| Crystal | Space group | Theory | Result | experimental value |
|---|---|---|---|---|
| GeSbTe | P-3m1, No. 164 | vdW-DF3-opt2 | volumetric mass density 6.13 g/cm^3; DOS at the Fermi level 0.111 per eV per atom | - |
| half-Heusler NbCoSb | F-43m, No. 216 | DFT-r2SCAN | volumetric mass density 8.64 g/cm^3; signed distance to the hull of all other phases (positive above) 159 meV/atom; cohesive energy 4.76 eV/atom; DOS at the Fermi level 1.14 per eV per atom | density = 8.866 g/cm³ (half-Heusler, polycrystal, from lattice constant, hot pressed at 1100 C, X-ray density) |
| RbK2LiGe2Si2 | Pnma | DFT-r2SCAN | volumetric mass density 2.59 g/cm^3; signed distance to the hull of all other phases (positive above) 7 meV/atom; cohesive energy 2.88 eV/atom | - |
| Ca2MgO3 | Imm2, No. 44 | DFT-r2SCAN | volumetric mass density 3.34 g/cm^3; signed distance to the hull of all other phases (positive above) 65 meV/atom; cohesive energy 5.47 eV/atom | - |